First-principles data

The 237Np Mössbauer spectrum of triclinic Np2La3O10 in P-1, No. 2 was studied in r²SCAN, where its ⟨δ⟩ relative to NpAl2 equals -40 mm/s.
Within r²SCAN, the 237Np Mössbauer spectrum of NpCo2 in R3m is found to have a ⟨δ⟩ relative to NpAl2 of -22 mm/s.
Within r²SCAN, the 237Np Mössbauer spectrum of trigonal Np2NiK3O9 in P3m1, No. 156 is found to have a ⟨δ⟩ relative to NpAl2 of -67 mm/s.
Within r²SCAN, the 237Np Mössbauer spectrum of Np3Se5 in Pnma is found to have a ⟨δ⟩ relative to NpAl2 of 20 mm/s.
The 237Np Mössbauer spectrum of triclinic Np3Tl2TeO12 in P-1, No. 2 was studied in r²SCAN, where its ⟨δ⟩ relative to NpAl2 equals -40 mm/s.
The 237Np Mössbauer spectrum of Tl2BaNp3O12 in C2/m was studied in r²SCAN, where its ⟨δ⟩ relative to NpAl2 equals -73 mm/s.
Within r²SCAN, the 237Np Mössbauer spectrum of monoclinic Np5YP6 in C2/m, No. 12 is found to have a ⟨δ⟩ relative to NpAl2 of 13 mm/s.